compound; space group; case; theory; remark; result; experimental value
Dy-Sc-Fe compound Dy₂ScFe₂; P4/mbm; -; GGA-PBE; -; formation enthalpy 0.01 eV per atom; -
WTeS₆; R3̄; -; PET-OMAD-S (machine-learned potential); -; "GH 16.95 GPa; Hill-averaged Young's modulus 46.22 GPa; elastic stiffness c11 62.10 GPa; elastic stiffness c12 48.49 GPa; elastic stiffness c13 46.24 GPa; elastic stiffness c33 121.7 GPa"; -
zirconium tantalum aluminum carbide (ZrTaAlC); P3̄m1; -; GGA-PBE; -; DOS within ~0.2 eV of EF 0.332 states/eV per atom; -
2H-WSSe; P63mc; -1% biaxial strain in the (0001) plane; PBE+D3(BJ); -; lattice strain perpendicular to the (0001) planes 0.359 %; -
zirconium chromium nitride (ZrCrN₂); P4/mmm; on the lattice of ZrTiN2; MACE-MPA-0 (machine-learned potential); without LO-TO splitting; highest optical phonon frequency at Γ 414 1/cm; -
lithium vanadium bismuth oxide (Li₂VBiO₆); R3; on the lattice of Li2NbBiO6; GGA-PBEsol; -; "average distance from each atom to its closest neighbor 1.941 Å; average distance from the V site to its 6 nearest neighbors 1.920 Å"; -
Pt₂Co₂SiTi₃; Pm; -; GGA-PBEsol; -; DOS within ~0.2 eV of EF 0.587 states/eV per atom; -
GeSSe; -; sheet, on the lattice of SnSSe; GGA-PBEsol; -; "average distance from each atom to its closest neighbor 2.541 Å; vertical height h between the lowest and highest atoms 2.758 Å; average distance from the Ge site to its 6 nearest neighbors 2.553 Å"; -
MnSb₂F₁₂; -; sheet, +1.5% uniaxial strain in its plane, at right angles to a shortest lattice vector; HSE03; -; net magnetization 0.33 μB/atom; -
ordered Mg₀.₅Zn₀.₅Te; Cm; -; r²SCAN; doubtful: it includes the strain energy of another functional's geometry; formation enthalpy -0.79 eV per atom; -
tin magnesium oxide (SnMgO₂); P2₁/m; -1% biaxial strain in the (001) plane; PBE+D3(BJ); -; "energy relative to the unstrained structure 0.524 meV per atom; avg. in-plane stress (+ = tension) -0.578 GPa"; -
palladium nickel germanide (Pd₅NiGe₃); Amm2; -2.4% biaxial strain in the (001) plane; SevenNet-l3i5 (machine-learned potential); -; "energy relative to the unstrained structure 6.746 meV per atom; avg. in-plane stress (+ = tension) -2.993 GPa"; -
ordered MoS₀.₂₅Se₀.₇₅Te; P3m1; +0.8% biaxial strain in the (0001) plane; PBE+D3(BJ); -; "energy relative to the unstrained structure 1.374 meV per atom; avg. in-plane stress (+ = tension) 1.471 GPa"; -
CsCl-type thallium chloride; -; on the lattice of TlBr; rSCAN; -; calculated band gap 2.73 eV; unstrained TlCl (cubic, Pm-3m): band gap = 3.2 eV
ordered Al₀.₅Ga₀.₅B₂N₃; Pm; -1% biaxial strain in the (001) plane; HSE06@PBE; -; calculated band gap 4.05 eV; -
Bi₂SbTe₃; P3m1; +2% biaxial strain in the (0001) plane; RPBE+D3; -; calculated band gap 0.00 eV; -
tantalum molybdenum carbide (Ta₄MoC₅); C2/m; -; GGA-PBEsol; -; DOS within ~0.2 eV of EF 0.327 states/eV per atom; -
InBSb2; R3m; at 3 GPa; AM05; -; volume per atom 24.3 Å3/atom; -
Al₃SbAs₂; I4̄m2; -; PET-MAD-S 1.6 (machine-learned potential); -; compression modulus 61 GPa; -
ordered Cd₀.₅Hg₀.₅Se; P3m1; -3% biaxial strain in the (11-20) plane; Stillinger-Weber (force field); -; lowest zone-center optical phonon frequency (negative if imaginary) 58.26 1/cm; -
copper cadmium tin oxide (Cu₂CdSnO₄); P3̄m1; -0.75% biaxial strain in the (0001) plane; GGA-PBEsol; -; volume per atom 14.3 Å3/atom; -
HfNb₃Si₃Ge; Pm; -; WC; -; calculated band gap 0.00 eV; -
W-Ni compound WNi; P4/mmm; -2.4% biaxial strain in the (001) plane; GGA-PBE; without LO-TO splitting; highest optical phonon frequency at Γ 260 1/cm; -
Pb2HfTiO6; Pmm2; +1.6% biaxial strain in the (001) plane; GGA-PBE; -; calculated band gap 2.35 eV; -